compound, space group, theory, result
OsBrCl4, P-1, r²SCAN+rVV10 shifted to the HSE06 gap, long-wavelength refractive index 2.53; electronic contribution to the dielectric constant 6.38; n(589 nm) 3.05; long-wavelength Δn 0.289; 589 nm birefringence 0.761; direct-transition absorption onset at α = 1 × 10⁴ cm⁻¹ 1.74 eV
ErRuGe, Pnma, DFT (r2SCAN), "absorption cross section per particle volume (C_abs/V) for a small sphere immersed in water, 400 to 700 nm 15 μm²/μm³; absorption cross section per particle volume (C_abs/V) for a small sphere immersed in water, 700 to 1350 nm 5.4 μm²/μm³"
SrAl2(PO4)2F2, P212121, DFT (r2SCAN), P–O nearest-neighbor distance 1.52 Å; Al–F nearest-neighbor distance 1.81 Å; Sr–O nearest-neighbor distance 2.46 Å
ScWMn4, F-43m, DFT (r2SCAN), electronic DOS at the Fermi energy 0.94 per eV per atom